Compound & Case & Theory & net p-electron spin within the atom's projector augmented-wave sphere [electrons] \\
\hline
corundum (Al2O3) & O self-interstitial adjacent to a substitutional Y impurity at the Al site (O_{i}–Y_{Al}), charge +2, spin 1, about C1 symmetry, nucleus: O with 3 Al at 1.90 to 2.17 Å, 1 O at 2.08 Å and 1 Y at 2.35 Å, 4.87 Å from the atom with the most spin & HSE06 & 0.492 \\